Task: estimate the PBEsol ΔSCF on r2SCAN+rVV10 geometries result for a Nb atom (bonded to 5 F, and to Cu of the surface) of intact adsorbed NbF5 on bare Cu(111) surface (coverage 1.14 per nm²) (remark: not checked against measurements; less sure for a transition metal in a compound).
Answer: XPS chemical shift of Nb 3d5/2 vs. Nb bonded to 5 F in NbF5(g) (adsorbate-free surface work function added) -4.77 eV